First-principles data

tetragonal La₈SnPb₅ intermetallic in I-4
functional: MACE-MPA-0 (machine-learned potential)
G_H: 22.04 GPa
polycrystalline Young's modulus (Hill): 54.40 GPa
highest Gamma-point phonon wavenumber of the calculated cell: 103.4 cm^-1
mixing energy relative to La₄Pb₃ and La₄Sn₃ in the I-43d structure: 0.171 meV atom⁻¹
Poisson's ratio from the Hill-averaged bulk and shear moduli: 0.234
longitudinal sound velocity v_l (polycrystalline): 2.853 km/s

monoclinic Nb₂Zr₂Hf₂C₃N₃ in Pm
functional: GGA-PBE
remark: doubtful: it includes the strain energy of another functional's geometry
mixing energy relative to Hf₄Nb₂C₃N₃ and Zr₄Nb₂C₃N₃ in the Pm structure: 1.125 meV atom⁻¹

Al, (001) surface, 22.2 Å film
functional: GGA-PBE
mean nearest-neighbour distance: 2.854 Å
separation of the film's two opposite outermost atomic planes: 20.24 Å
smallest interatomic separation: 2.849 Å

ordered InTe₀.₅S₀.₅, free-standing 2D crystal
functional: GGA-PBE
remark: doubtful: the cell and its end members may not have kept one structure
mixing enthalpy ΔH_mix with respect to InTe and InS in the same 2D structure: 11.22 meV atom⁻¹

monoclinic ordered Hf₀.₅Zr₀.₅O₂ in P2₁/m, (010) surface, 7.1 Å film
functional: GGA-PBEsol
ionisation energy: 5.85 eV

monoclinic ordered Sn₀.₂₅Si₀.₅Ge₀.₂₅ in Cm
functional: GGA-PBE
ρ_calc: 4.127 g/cm3
mean nearest-neighbour distance: 2.464 Å
length of lattice vector a: 13.75 Å
lattice constant b: 4.121 Å
lattice constant c: 7.139 Å
cell angle beta (conventional cell): 99.97 deg

trigonal PtSeTe in P3m1, (11-20) surface, 9.8 Å film
functional: GGA-PBE
remark: doubtful: it includes the strain energy of another functional's geometry
surface formation energy: 0.83 J m⁻²

monoclinic hafnium niobium oxide (HfNbO₄) in P2₁/c, (001) surface, 10.6 Å film
functional: GGA-PBE
surface formation energy: 1.11 J m⁻²

chalcopyrite InCuS₂ in I-42d, (110) surface, 7.8 Å film
functional: LDA
E_vac − E_CBM: 4.69 eV
experimental value: InCuS2 (chalcopyrite, I-42d): electron affinity 4.04 eV

Cd6SeS5 in Cm
functional: optB88-vdW
m_h* (harmonic average over directions): 0.244 mₑ

zinc-blende BAs
functional: PBE+rVV10L
remark: doubtful: it includes the strain energy of another functional's geometry
ΔE_f: -0.02 eV per atom

rock-salt NiO, Bi_{Ni} defect, 1 in 16
functional: GGA-PBE
remark: not the ground state
length of lattice vector a: 4.298 Å
average nearest-neighbor distance at the 6-coordinate dopant site: 2.317 Å
ΔV/V (per-atom volumes): 6.183 %